{"compound": "Cs2VF4", "space_group": "I4/mmm", "method": "PBEsol", "remark": "not the ground state", "total magnetic moment per atom [μ_B/atom]": 0.4}
{"compound": "GaCo3Mg2", "space_group": "R-3m, #166", "system": "neutral Ga on the Co site (Ga_Co), calculated in a cell of 24 atoms", "method": "HISS", "DOS near E_F (about ±0.4 eV) [states/eV per atom]": 0.229, "electron spin polarization in an energy window around E_F [%]": -3.07, "net spin magnetic moment per cell [Bohr magnetons]": 20.34, "highest spin magnetic moment among all atomic sites [Bohr magnetons]": 1.933}
{"compound": "AgKRbP", "space_group": "Amm2, #38", "system": "Na substitutional on Rb (Na_Rb), 1 in every 8 substituted", "method": "PBEsol", "energy of substitution [eV]": 0.1}
{"compound": "Al3CuAgPt", "space_group": "Pmm2, #25", "system": "neutral Al on the Cu site (Al_Cu), 24-atom supercell, elemental reference states", "method": "r²SCAN", "ΔE_f [eV]": 0.3}